With r2SCAN+rVV10//rev-vdW-DF2, we obtain for the reaction (CH3)2NNH2* → N(CH3)2* + NH2* on Mo(110) precovered with 4.5 N(CH3)2 per nm² (simulation cell of 1.12 nm² in the surface plane) (remark: the same calculation in rev-vdW-DF2 missed its lab check on clean surfaces' barriers; the layer rearranges into a higher form than its reference, and a lower one may exist; only an estimate, as no saddle converged) an activation energy (Ea) relative to the adsorbed reactant state of 0.70 eV and a transition-state energy relative to that on the clean surface, both referenced to the gas phase of 1.63 eV.
Calculations on an O atom (of a hydroxyl; neighbours In at 2.10 Å (which has 6 O), In at 2.11 Å (5 O), In at 2.25 Å (6 O); H at 0.991 Å; 0.99 Å from the defect) at interstitial H (charge +1; as a hydroxyl; nearest metals In at 2.3 Å, In at 2.6 Å, In at 2.7 Å, In at 2.9 Å and In at 3.3 Å) in amorphous oxide with a metal composition of In:Ga:Zn = 3:1:1 with r2SCAN (remark: not checked against measurements; a learned potential made the glass; includes a lasting rearrangement of the glass; without the cell's charged background, about 0.2 eV higher per unit of positive charge; with the core hole its sign may differ) yield an initial-state O 1s core-level shift (CLS) from the mean O binding energy in the defect-free film of 0.66 eV and an initial-state oxygen 1s core-electron binding energy minus that of the same atom without the defect of 1.58 eV.